First-principles data

At the DFT (PBEsol) level, Pb3CaBa2S6 (space group C2/m) shows a directional harmonic mean hole mass ⟨1/m_h*⟩⁻¹ of 0.364 mₑ, a G_VRH of 27.72 GPa, a Young's modulus (Voigt–Reuss–Hill average) of 70.79 GPa, a largest normal-mode wavenumber at the simulation cell's Brillouin-zone center of 242.0 cm⁻¹, a mixing enthalpy with respect to R-3m CaPbS2 and R-3m BaPbS2 of 10.94 meV per atom and a ν_VRH of 0.277.
According to r2SCAN meta-GGA, MgCd5SSe5 (space group R3) has a directional harmonic mean hole mass ⟨1/m_h*⟩⁻¹ of 0.348 mₑ.
According to r2SCAN meta-GGA, ScNbO4 (space group C2/c) (remark: doubtful) has a directional harmonic mean hole mass ⟨1/m_h*⟩⁻¹ of 2.539 mₑ.
At the TASK level, Al3InSbAs3 (space group Pm) shows a directional harmonic mean hole mass ⟨1/m_h*⟩⁻¹ of 0.307 mₑ.
According to AM05, Cu2InLaO4 (space group P-3m1) (remark: doubtful: the gap is so narrow that the bands may be inverted) has a directional harmonic mean hole mass ⟨1/m_h*⟩⁻¹ of 1.874 mₑ.
At the MS1 level, Bi2Al5AsSe3 (space group Pmm2) shows a directional harmonic mean hole mass ⟨1/m_h*⟩⁻¹ of 0.259 mₑ and a mixing enthalpy with respect to Pmm2 Al5As3Se3 and Pmm2 Al5Bi3Se3 of 17.89 meV per atom.
At the TM level, Cd2MgBe3Se6 (space group C2) shows a directional harmonic mean hole mass ⟨1/m_h*⟩⁻¹ of 0.384 mₑ and a mixing enthalpy with respect to P-4m2 BeMgSe2 and P-4m2 BeCdSe2 of -0.921 meV per atom.
According to r2SCAN meta-GGA, InRb3H6 (space group Fm-3m) has a directional harmonic mean hole mass ⟨1/m_h*⟩⁻¹ of 2.006 mₑ.